DFT (r2SCAN) predicts that Ti(SeO3)2 [P21/c] has an elastic stiffness constant C11 of 109 GPa, an elastic stiffness constant C12 of 40.8 GPa, an elastic stiffness constant C13 of 26.1 GPa, an elastic stiffness constant C22 of 118 GPa, an elastic stiffness constant C23 of 50.5 GPa and an elastic stiffness constant C33 of 58.5 GPa.
DFT (r2SCAN) gives tetragonal Zn2Co6CN [P4/mmm, #123] an elastic stiffness constant C11 of 414 GPa, an elastic stiffness constant C12 of 126 GPa, an elastic stiffness constant C13 of 125 GPa, an elastic stiffness constant C33 of 408 GPa, an elastic stiffness constant C44 of 79.3 GPa and an elastic stiffness constant C66 of 83.6 GPa.
DFT (r2SCAN) predicts that La5Mg4Ga4 [I4/m] (remark: elastically unstable) has an elastic stiffness constant C16 of 10.0 GPa.
r²SCAN+rVV10 predicts that monoclinic As2TeSe6 [C2/m, #12] has an elastic stiffness constant C46 of 8.8 GPa.
DFT (r2SCAN) predicts that Ta2NiAu [P4mm] (remark: elastically unstable) has an elastic stiffness constant C11 of 236 GPa, an elastic stiffness constant C12 of 246 GPa, an elastic stiffness constant C13 of 184 GPa, an elastic stiffness constant C33 of 294 GPa, an elastic stiffness constant C44 of 104 GPa and an elastic stiffness constant C66 of 91.8 GPa.
DFT (r2SCAN) gives LaZnSi [P-6m2] an elastic stiffness constant C11 of 179 GPa, an elastic stiffness constant C12 of 40.2 GPa, an elastic stiffness constant C13 of 42.2 GPa, an elastic stiffness constant C33 of 129 GPa and an elastic stiffness constant C44 of 62.5 GPa.
r²SCAN+U gives monoclinic FeLaGe2O7 [P2_1/c, #14] an elastic stiffness constant C46 of -3.4 GPa.
r²SCAN+rVV10 gives (H3O)Ag(HSO4)2 [P21/c] an elastic stiffness constant C46 of -1.5 GPa.
DFT (r2SCAN) predicts that tetragonal GaPt8 [I4/mmm, #139] has an elastic stiffness constant C11 of 363 GPa, an elastic stiffness constant C12 of 187 GPa, an elastic stiffness constant C13 of 231 GPa, an elastic stiffness constant C33 of 318 GPa, an elastic stiffness constant C44 of 82.4 GPa and an elastic stiffness constant C66 of 45.0 GPa.
DFT (r2SCAN) predicts that ScCuZn2 [F-43m] has an elastic stiffness constant C11 of 133 GPa, an elastic stiffness constant C12 of 87.3 GPa and an elastic stiffness constant C44 of 65.3 GPa.
DFT (r2SCAN) gives tetragonal PtRh2Ru [P4/mmm, #123] an elastic stiffness constant C11 of 571 GPa, an elastic stiffness constant C12 of 119 GPa, an elastic stiffness constant C13 of 198 GPa, an elastic stiffness constant C33 of 460 GPa, an elastic stiffness constant C44 of 164 GPa and an elastic stiffness constant C66 of 122 GPa.
r²SCAN+rVV10 predicts that triclinic C6H7N3OS [P-1, #2] has an elastic stiffness constant C45 of -1.8 GPa, an elastic stiffness constant C46 of -3.3 GPa and an elastic stiffness constant C56 of -0.5 GPa.